Computed values

With HSE06, we obtain for HgBePO₄ (#33) a computed band gap with spin-orbit coupling of 0.00 eV.

Calculations on CuAuSe₂ (#12) with HSE06 yield a computed band gap with spin-orbit coupling of 0.00 eV.